Calculated properties

## BaSr2Zn2Si2 (R-3m)
r2SCAN+rVV10 results
exfoliation energy: 54.2 meV/Å²
exfoliation energy: 124 meV/atom
layer states at Fermi level: 0.34 per eV per atom
layer work function: 3.09 eV
layer net moment: 1.83 μB per formula unit